## amorphous 43.7Al2O3-41.3CaO-15.1P2O5 (mol%)
r2SCAN+rVV10 results
remark: a learned potential made the glass
phonon heat capacity C_v(100 K) in the harmonic approximation: 0.270 J g⁻¹ K⁻¹
phonon heat capacity C_v(150 K) in the harmonic approximation: 0.429 J g⁻¹ K⁻¹
phonon heat capacity C_v(200 K) in the harmonic approximation: 0.561 J g⁻¹ K⁻¹
phonon heat capacity C_v(250 K) in the harmonic approximation: 0.667 J g⁻¹ K⁻¹
phonon heat capacity C_v(300 K) in the harmonic approximation: 0.751 J g⁻¹ K⁻¹
phonon heat capacity C_v(400 K) in the harmonic approximation: 0.870 J g⁻¹ K⁻¹

## Ni63Zr37 amorphous alloy
r²SCAN results
remark: a learned potential made the glass
phonon heat capacity C_v(500 K) in the harmonic approximation: 0.345 J g⁻¹ K⁻¹
phonon heat capacity C_v(600 K) in the harmonic approximation: 0.348 J g⁻¹ K⁻¹

## a-Te33.33O66.67
r2SCAN+rVV10 results
remark: a learned potential made the glass
phonon heat capacity C_v(100 K) in the harmonic approximation: 0.186 J g⁻¹ K⁻¹
phonon heat capacity C_v(150 K) in the harmonic approximation: 0.255 J g⁻¹ K⁻¹
phonon heat capacity C_v(200 K) in the harmonic approximation: 0.306 J g⁻¹ K⁻¹
phonon heat capacity C_v(250 K) in the harmonic approximation: 0.343 J g⁻¹ K⁻¹
phonon heat capacity C_v(300 K) in the harmonic approximation: 0.370 J g⁻¹ K⁻¹
phonon heat capacity C_v(400 K) in the harmonic approximation: 0.405 J g⁻¹ K⁻¹

## amorphous 94.7SiO2-5.3La2O3 (mol%)
r2SCAN+rVV10 results
remark: a learned potential made the glass; the cells have voids
phonon heat capacity C_v(100 K) in the harmonic approximation: 0.240 J g⁻¹ K⁻¹
phonon heat capacity C_v(150 K) in the harmonic approximation: 0.368 J g⁻¹ K⁻¹
phonon heat capacity C_v(200 K) in the harmonic approximation: 0.475 J g⁻¹ K⁻¹
phonon heat capacity C_v(250 K) in the harmonic approximation: 0.564 J g⁻¹ K⁻¹
phonon heat capacity C_v(300 K) in the harmonic approximation: 0.639 J g⁻¹ K⁻¹
phonon heat capacity C_v(400 K) in the harmonic approximation: 0.754 J g⁻¹ K⁻¹

## amorphous 25.6Al2O3-40ZnO-18.4P2O5-16B2O3 (mol%)
r2SCAN+rVV10 results
remark: a learned potential made the glass
phonon heat capacity C_v(500 K) in the harmonic approximation: 0.866 J g⁻¹ K⁻¹
phonon heat capacity C_v(600 K) in the harmonic approximation: 0.918 J g⁻¹ K⁻¹

## amorphous Fe50Co31B10W9
r²SCAN results
remark: a learned potential made the glass; some cells are partly ordered
phonon heat capacity C_v(100 K) in the harmonic approximation: 0.196 J g⁻¹ K⁻¹
phonon heat capacity C_v(150 K) in the harmonic approximation: 0.269 J g⁻¹ K⁻¹
phonon heat capacity C_v(200 K) in the harmonic approximation: 0.309 J g⁻¹ K⁻¹
phonon heat capacity C_v(250 K) in the harmonic approximation: 0.333 J g⁻¹ K⁻¹
phonon heat capacity C_v(300 K) in the harmonic approximation: 0.348 J g⁻¹ K⁻¹
phonon heat capacity C_v(400 K) in the harmonic approximation: 0.365 J g⁻¹ K⁻¹

## a-Si26Ge5Se56S13
r2SCAN+rVV10 results
remark: a learned potential made the glass
phonon heat capacity C_v(100 K) in the harmonic approximation: 0.233 J g⁻¹ K⁻¹
phonon heat capacity C_v(150 K) in the harmonic approximation: 0.292 J g⁻¹ K⁻¹
phonon heat capacity C_v(200 K) in the harmonic approximation: 0.331 J g⁻¹ K⁻¹
phonon heat capacity C_v(250 K) in the harmonic approximation: 0.356 J g⁻¹ K⁻¹
phonon heat capacity C_v(300 K) in the harmonic approximation: 0.372 J g⁻¹ K⁻¹
phonon heat capacity C_v(400 K) in the harmonic approximation: 0.391 J g⁻¹ K⁻¹

## amorphous Si41Ca25B19Al15 oxynitride with 10% N
r2SCAN+rVV10 results
remark: a learned potential made the glass
phonon heat capacity C_v(500 K) in the harmonic approximation: 0.971 J g⁻¹ K⁻¹
phonon heat capacity C_v(600 K) in the harmonic approximation: 1.03 J g⁻¹ K⁻¹

## amorphous Si25Sb7Te68
r2SCAN+rVV10 results
remark: a learned potential made the glass
phonon heat capacity C_v(100 K) in the harmonic approximation: 0.171 J g⁻¹ K⁻¹
phonon heat capacity C_v(150 K) in the harmonic approximation: 0.198 J g⁻¹ K⁻¹
phonon heat capacity C_v(200 K) in the harmonic approximation: 0.214 J g⁻¹ K⁻¹
phonon heat capacity C_v(250 K) in the harmonic approximation: 0.223 J g⁻¹ K⁻¹
phonon heat capacity C_v(300 K) in the harmonic approximation: 0.229 J g⁻¹ K⁻¹
phonon heat capacity C_v(400 K) in the harmonic approximation: 0.235 J g⁻¹ K⁻¹

## a-Ge23In5Te72
r2SCAN+rVV10 results
remark: a learned potential made the glass
phonon heat capacity C_v(100 K) in the harmonic approximation: 0.176 J g⁻¹ K⁻¹
phonon heat capacity C_v(150 K) in the harmonic approximation: 0.196 J g⁻¹ K⁻¹
phonon heat capacity C_v(200 K) in the harmonic approximation: 0.205 J g⁻¹ K⁻¹
phonon heat capacity C_v(250 K) in the harmonic approximation: 0.210 J g⁻¹ K⁻¹
phonon heat capacity C_v(300 K) in the harmonic approximation: 0.212 J g⁻¹ K⁻¹
phonon heat capacity C_v(400 K) in the harmonic approximation: 0.215 J g⁻¹ K⁻¹

## a-Sb31Ge7Se62
r2SCAN+rVV10 results
remark: a learned potential made the glass
phonon heat capacity C_v(100 K) in the harmonic approximation: 0.203 J g⁻¹ K⁻¹
phonon heat capacity C_v(150 K) in the harmonic approximation: 0.235 J g⁻¹ K⁻¹
phonon heat capacity C_v(200 K) in the harmonic approximation: 0.249 J g⁻¹ K⁻¹
phonon heat capacity C_v(250 K) in the harmonic approximation: 0.257 J g⁻¹ K⁻¹
phonon heat capacity C_v(300 K) in the harmonic approximation: 0.261 J g⁻¹ K⁻¹
phonon heat capacity C_v(400 K) in the harmonic approximation: 0.266 J g⁻¹ K⁻¹

## a-Ge16Ag13Te42Se29
r2SCAN+rVV10 results
remark: a learned potential made the glass
phonon heat capacity C_v(100 K) in the harmonic approximation: 0.191 J g⁻¹ K⁻¹
phonon heat capacity C_v(150 K) in the harmonic approximation: 0.216 J g⁻¹ K⁻¹
phonon heat capacity C_v(200 K) in the harmonic approximation: 0.227 J g⁻¹ K⁻¹
phonon heat capacity C_v(250 K) in the harmonic approximation: 0.233 J g⁻¹ K⁻¹
phonon heat capacity C_v(300 K) in the harmonic approximation: 0.236 J g⁻¹ K⁻¹
phonon heat capacity C_v(400 K) in the harmonic approximation: 0.240 J g⁻¹ K⁻¹

## amorphous 40.5ZrO2-15.6Al2O3-24.3TiO2-19.7SiO2 (mol%)
r2SCAN+rVV10 results
remark: a learned potential made the glass
phonon heat capacity C_v(100 K) in the harmonic approximation: 0.208 J g⁻¹ K⁻¹
phonon heat capacity C_v(150 K) in the harmonic approximation: 0.337 J g⁻¹ K⁻¹
phonon heat capacity C_v(200 K) in the harmonic approximation: 0.443 J g⁻¹ K⁻¹
phonon heat capacity C_v(250 K) in the harmonic approximation: 0.526 J g⁻¹ K⁻¹
phonon heat capacity C_v(300 K) in the harmonic approximation: 0.590 J g⁻¹ K⁻¹
phonon heat capacity C_v(400 K) in the harmonic approximation: 0.676 J g⁻¹ K⁻¹

## amorphous 89Al2O3-11La2O3 (mol%)
r2SCAN+rVV10 results
remark: a learned potential made the glass
phonon heat capacity C_v(100 K) in the harmonic approximation: 0.204 J g⁻¹ K⁻¹
phonon heat capacity C_v(150 K) in the harmonic approximation: 0.346 J g⁻¹ K⁻¹
phonon heat capacity C_v(200 K) in the harmonic approximation: 0.471 J g⁻¹ K⁻¹
phonon heat capacity C_v(250 K) in the harmonic approximation: 0.574 J g⁻¹ K⁻¹
phonon heat capacity C_v(300 K) in the harmonic approximation: 0.654 J g⁻¹ K⁻¹
phonon heat capacity C_v(400 K) in the harmonic approximation: 0.765 J g⁻¹ K⁻¹

## amorphous Nb87Si13 oxide
r2SCAN+rVV10 results
remark: a learned potential made the glass; the cells have voids
phonon heat capacity C_v(500 K) in the harmonic approximation: 0.602 J g⁻¹ K⁻¹
phonon heat capacity C_v(600 K) in the harmonic approximation: 0.626 J g⁻¹ K⁻¹

## a-Ge9Se83S8
r2SCAN+rVV10 results
remark: a learned potential made the glass
phonon heat capacity C_v(500 K) in the harmonic approximation: 0.327 J g⁻¹ K⁻¹
phonon heat capacity C_v(600 K) in the harmonic approximation: 0.329 J g⁻¹ K⁻¹

## a-C83H17 (ρ = 1.867 g/cm³)
r2SCAN+rVV10 results
remark: a learned potential made the glass
phonon heat capacity C_v(100 K) in the harmonic approximation: 0.171 J g⁻¹ K⁻¹
phonon heat capacity C_v(150 K) in the harmonic approximation: 0.326 J g⁻¹ K⁻¹
phonon heat capacity C_v(200 K) in the harmonic approximation: 0.498 J g⁻¹ K⁻¹
phonon heat capacity C_v(250 K) in the harmonic approximation: 0.673 J g⁻¹ K⁻¹
phonon heat capacity C_v(300 K) in the harmonic approximation: 0.845 J g⁻¹ K⁻¹
phonon heat capacity C_v(400 K) in the harmonic approximation: 1.15 J g⁻¹ K⁻¹

## amorphous 39.7La2O3-19Nb2O5-33.3ZrO2-7.9HfO2 (mol%)
r2SCAN+rVV10 results
remark: a learned potential made the glass
phonon heat capacity C_v(500 K) in the harmonic approximation: 0.435 J g⁻¹ K⁻¹
phonon heat capacity C_v(600 K) in the harmonic approximation: 0.447 J g⁻¹ K⁻¹

## amorphous 37In2O3-32.9SnO2-19.2ZnO-11SiO2 (mol%)
r2SCAN+rVV10 results
remark: a learned potential made the glass
phonon heat capacity C_v(500 K) in the harmonic approximation: 0.455 J g⁻¹ K⁻¹
phonon heat capacity C_v(600 K) in the harmonic approximation: 0.469 J g⁻¹ K⁻¹

## Mg70Ga20Zn10 amorphous alloy
r²SCAN results
remark: a learned potential made the glass
phonon heat capacity C_v(500 K) in the harmonic approximation: 0.650 J g⁻¹ K⁻¹
phonon heat capacity C_v(600 K) in the harmonic approximation: 0.655 J g⁻¹ K⁻¹

## amorphous 67ZnO-20WO3-13GeO2 (mol%)
r2SCAN+rVV10 results
remark: a learned potential made the glass
phonon heat capacity C_v(100 K) in the harmonic approximation: 0.203 J g⁻¹ K⁻¹
phonon heat capacity C_v(150 K) in the harmonic approximation: 0.283 J g⁻¹ K⁻¹
phonon heat capacity C_v(200 K) in the harmonic approximation: 0.343 J g⁻¹ K⁻¹
phonon heat capacity C_v(250 K) in the harmonic approximation: 0.387 J g⁻¹ K⁻¹
phonon heat capacity C_v(300 K) in the harmonic approximation: 0.421 J g⁻¹ K⁻¹
phonon heat capacity C_v(400 K) in the harmonic approximation: 0.465 J g⁻¹ K⁻¹

## a-Sb15Se54S31
r2SCAN+rVV10 results
remark: a learned potential made the glass
phonon heat capacity C_v(100 K) in the harmonic approximation: 0.238 J g⁻¹ K⁻¹
phonon heat capacity C_v(150 K) in the harmonic approximation: 0.284 J g⁻¹ K⁻¹
phonon heat capacity C_v(200 K) in the harmonic approximation: 0.308 J g⁻¹ K⁻¹
phonon heat capacity C_v(250 K) in the harmonic approximation: 0.322 J g⁻¹ K⁻¹
phonon heat capacity C_v(300 K) in the harmonic approximation: 0.330 J g⁻¹ K⁻¹
phonon heat capacity C_v(400 K) in the harmonic approximation: 0.339 J g⁻¹ K⁻¹

## amorphous Ge47Se30Te23
r2SCAN+rVV10 results
remark: a learned potential made the glass
phonon heat capacity C_v(100 K) in the harmonic approximation: 0.212 J g⁻¹ K⁻¹
phonon heat capacity C_v(150 K) in the harmonic approximation: 0.246 J g⁻¹ K⁻¹
phonon heat capacity C_v(200 K) in the harmonic approximation: 0.262 J g⁻¹ K⁻¹
phonon heat capacity C_v(250 K) in the harmonic approximation: 0.270 J g⁻¹ K⁻¹
phonon heat capacity C_v(300 K) in the harmonic approximation: 0.275 J g⁻¹ K⁻¹
phonon heat capacity C_v(400 K) in the harmonic approximation: 0.280 J g⁻¹ K⁻¹

## amorphous 49.6Al2O3-37.4SiO2-13Y2O3 (mol%)
r2SCAN+rVV10 results
remark: a learned potential made the glass
phonon heat capacity C_v(100 K) in the harmonic approximation: 0.226 J g⁻¹ K⁻¹
phonon heat capacity C_v(150 K) in the harmonic approximation: 0.370 J g⁻¹ K⁻¹
phonon heat capacity C_v(200 K) in the harmonic approximation: 0.494 J g⁻¹ K⁻¹
phonon heat capacity C_v(250 K) in the harmonic approximation: 0.595 J g⁻¹ K⁻¹
phonon heat capacity C_v(300 K) in the harmonic approximation: 0.676 J g⁻¹ K⁻¹
phonon heat capacity C_v(400 K) in the harmonic approximation: 0.789 J g⁻¹ K⁻¹

## a-Sb24S28Te26Se22
r2SCAN+rVV10 results
remark: a learned potential made the glass
phonon heat capacity C_v(500 K) in the harmonic approximation: 0.276 J g⁻¹ K⁻¹
phonon heat capacity C_v(600 K) in the harmonic approximation: 0.277 J g⁻¹ K⁻¹

## amorphous 46In2O3-33.6SnO2-11.7SiO2-8.8WO3 (mol%)
r2SCAN+rVV10 results
remark: a learned potential made the glass
phonon heat capacity C_v(100 K) in the harmonic approximation: 0.165 J g⁻¹ K⁻¹
phonon heat capacity C_v(150 K) in the harmonic approximation: 0.239 J g⁻¹ K⁻¹
phonon heat capacity C_v(200 K) in the harmonic approximation: 0.295 J g⁻¹ K⁻¹
phonon heat capacity C_v(250 K) in the harmonic approximation: 0.338 J g⁻¹ K⁻¹
phonon heat capacity C_v(300 K) in the harmonic approximation: 0.369 J g⁻¹ K⁻¹
phonon heat capacity C_v(400 K) in the harmonic approximation: 0.410 J g⁻¹ K⁻¹

## amorphous 48.8ZnO-34.9ZrO2-16.3In2O3 (mol%)
r2SCAN+rVV10 results
remark: a learned potential made the glass
phonon heat capacity C_v(500 K) in the harmonic approximation: 0.504 J g⁻¹ K⁻¹
phonon heat capacity C_v(600 K) in the harmonic approximation: 0.518 J g⁻¹ K⁻¹

## amorphous 96.9SiO2-3.1P2O5 (mol%)
r2SCAN+rVV10 results
remark: a learned potential made the glass
phonon heat capacity C_v(500 K) in the harmonic approximation: 0.968 J g⁻¹ K⁻¹
phonon heat capacity C_v(600 K) in the harmonic approximation: 1.03 J g⁻¹ K⁻¹

## a-Ga17Sb15Te62Se6
r2SCAN+rVV10 results
remark: a learned potential made the glass
phonon heat capacity C_v(100 K) in the harmonic approximation: 0.176 J g⁻¹ K⁻¹
phonon heat capacity C_v(150 K) in the harmonic approximation: 0.197 J g⁻¹ K⁻¹
phonon heat capacity C_v(200 K) in the harmonic approximation: 0.206 J g⁻¹ K⁻¹
phonon heat capacity C_v(250 K) in the harmonic approximation: 0.210 J g⁻¹ K⁻¹
phonon heat capacity C_v(300 K) in the harmonic approximation: 0.213 J g⁻¹ K⁻¹
phonon heat capacity C_v(400 K) in the harmonic approximation: 0.215 J g⁻¹ K⁻¹

## amorphous 94.7HfO2-5.3La2O3 (mol%)
r2SCAN+rVV10 results
remark: a learned potential made the glass
phonon heat capacity C_v(500 K) in the harmonic approximation: 0.321 J g⁻¹ K⁻¹
phonon heat capacity C_v(600 K) in the harmonic approximation: 0.331 J g⁻¹ K⁻¹

## Co67Ta18Si15 amorphous alloy
r²SCAN results
remark: a learned potential made the glass; some cells are partly ordered
phonon heat capacity C_v(500 K) in the harmonic approximation: 0.315 J g⁻¹ K⁻¹
phonon heat capacity C_v(600 K) in the harmonic approximation: 0.318 J g⁻¹ K⁻¹

## a-Si73C14H13 (ρ = 2.281 g/cm³)
r2SCAN+rVV10 results
remark: a learned potential made the glass
phonon heat capacity C_v(500 K) in the harmonic approximation: 0.941 J g⁻¹ K⁻¹
phonon heat capacity C_v(600 K) in the harmonic approximation: 0.981 J g⁻¹ K⁻¹